Simulation summary

Compound  Space group  Case  Functional  Remark  Result
rock-salt GdP  -  -  r2SCAN  -  mean atomic volume 23.6 Å³ per atom
Pd2CuAl3 intermetallic  P-3m1  (11-20) face, 8.5 Å thin film  OFR2  -  density of states N(E) averaged over approximately EF ± 0.2 eV 0.368 states/eV per atom
RhPt2Zn3 intermetallic  P4/mmm  (101) face, 11.4 Å thin film  LDA  -  density of states N(E) averaged over approximately EF ± 0.2 eV 0.379 states/eV per atom
Cd6S5Se  C222  -  r2SCAN  -  B0 59 GPa
PtS (platinum sulfide)  P42/mmc  substitutional vanadium impurity at the Pt site, 1/16 substitution  PBEsol  -  energy of substitution 0.47 eV
TaWSe4  P-6m2  neutral W-on-Se antisite (next to 3 W), 24-atom cell, from the pure elements  rev-vdW-DF2  -  formation enthalpy 5.05 eV
TlTe (thallium telluride)  C2/c  point defect In_Tl, 1/16 substitution  HSE12  doubtful  density of states N(E) averaged over approximately EF ± 0.4 eV 0.176 states/eV per atom
tetragonal CaO4W  -  point defect Te_Ca, 1/8 substitution  r2SCAN  doubtful: two programs disagree under PBEsol  energy of substitution 9.56 eV
Sr2Mg5Ag5 intermetallic  Pmmm  -  SevenNet-0 (machine-learned potential)  -  B0 46 GPa
W3Te4 (tungsten telluride)  -  film, in (10-11) orientation,, t ≈ 14 Å, outermost Te atoms replaced with S  HSE06  -  computed band gap 0.00 eV
La4P3F  Cmmm  S substituting for P (site 2 of 2), 1 in 12  r2SCAN  doubtful: the cell may not be fully relaxed  unit-cell edge length a 8.344 angstrom; lattice parameter b 11.74 angstrom; lattice parameter c 4.193 angstrom; average bond length at the dopant site (6 nearest neighbors) 2.964 angstrom; relative change in volume per atom -0.672 %
FeCuIr4Al8 intermetallic  Pmmm  -  PET-OMat-S (machine-learned potential)  -  modulus of rigidity (Hill average) 77.47 GPa; E_Hill 200.1 GPa; maximum zone-centre phonon frequency ω_max of the modelled cell 437.5 1/cm; E_mix (ref. FeIr2Al4 and CuIr2Al4, both P4/mmm) -3.282 meV/atom; Hill-averaged Poisson ratio 0.291; longitudinal sound speed in the polycrystalline material 5.466 km s⁻¹
Ba3RuCu2O9 (barium ruthenium copper oxide)  P-3m1  point defect V_O^0 (next to 2 Cu), supercell of 30 atoms  r2SCAN+D3(BJ)-ATM  -  density of states N(E) averaged over approximately EF ± 0.4 eV 0.414 states/eV per atom; spin polarization near EF 53.59 %; cell spin magnetic moment 3.827 μB; highest spin magnetic moment among all atomic sites 1.122 μB
Co2NiGa3 intermetallic  P4/mmm  (110) face, 5.9 Å thin film  PET-OMat-S (machine-learned potential)  -  surface energy per unit area 1.32 J/m²
Au6Ag intermetallic  P4/mmm  point defect Ni_Au (12-fold site), 1/24 substitution  HSE06  -  density of states N(E) averaged over approximately EF ± 0.4 eV 0.259 states/eV per atom
B4P2AsSb  R3m  (11-20) surface, 8.4 Å film  HSE06  -  ionization potential 5.43 eV